DFT results

We ran MACE-MPA-0 (machine-learned potential) on CoPd2Ge4 [C2/m] (remark: without LO-TO splitting) and found that its highest zone-center phonon frequency is 221 cm-1.

When the ruthenium cobalt nickel silicide RuCoNiSi6 [Imm2] is calculated with MACE-MPA-0 (machine-learned potential) (remark: without LO-TO splitting), the highest zone-center phonon frequency is 372 cm-1.

When Sr2OPo [P4/nmm] is calculated with PET-MAD-S 1.6 (machine-learned potential) (remark: without LO-TO splitting), the highest zone-center phonon frequency is 393 cm-1.

When the cesium silver gold telluride Cs2AgAuTe2 [P-6m2] is calculated with r2SCAN meta-GGA (remark: without LO-TO splitting), the highest zone-center phonon frequency is 135 cm-1.

We ran N12 on Y3AlN [Pm-3m] (remark: without LO-TO splitting) and found that its highest zone-center phonon frequency is 427 cm-1.

When Pb5Se5O [C2/m] is calculated with GFN1-xTB (tight binding) (remark: without LO-TO splitting), the highest zone-center phonon frequency is 210 cm-1.

When Ga5P2As2Sb [R3m] is calculated with PET-OMAD-S (machine-learned potential) (remark: without LO-TO splitting), the highest zone-center phonon frequency is 352 cm-1.

We ran DFT (PBEsol) on Y6AsS4 [Cmcm] (remark: without LO-TO splitting) and found that its highest zone-center phonon frequency is 332 cm-1.

We ran HISS+SOC on the calcium lutetium oxide Ca2Lu2O5 [P4/mmm] (remark: without LO-TO splitting) and found that its highest zone-center phonon frequency is 767 cm-1.

When C2H10N2O5 [P21212] (at 2 GPa) is calculated with rVV10 (remark: without LO-TO splitting), the highest zone-center phonon frequency is 3206 cm-1.

We ran r2SCAN meta-GGA on BeMg3S2Te2 [R3m] (remark: without LO-TO splitting) and found that its highest zone-center phonon frequency is 568 cm-1.

We ran r2SCAN meta-GGA on MgCdZn4Se6 [P3m1] (remark: without LO-TO splitting) and found that its highest zone-center phonon frequency is 325 cm-1.